First-principles data

Formula  Space group  Functional  Remark  Result
orthorhombic Zr$_4$Ta$_4$Si$_3$Ge  Amm2  r2SCAN  -  average distance from Si to its 9 nearest neighbors 2.775 Å
tetragonal Ca$_2$La$_2$Ir  P4/mmm  vdW-DF-C09  without LO-TO splitting  highest Γ-point phonon frequency 237 cm^-1
tetragonal LiCa$_2$PSe  P4/mmm  DD-r2SCANH  -  theoretical E$_{gap}$ 2.6 eV
tetragonal InSn  P4/mmm  PBEsol  -  DOS within ~0.2 eV of E$_F$ 0.503 states/eV per atom; stiffness matrix element C11 80.46 GPa; stiffness matrix element C12 27.50 GPa; stiffness matrix element C13 44.21 GPa; stiffness matrix element C33 55.01 GPa; stiffness matrix element C44 6.73 GPa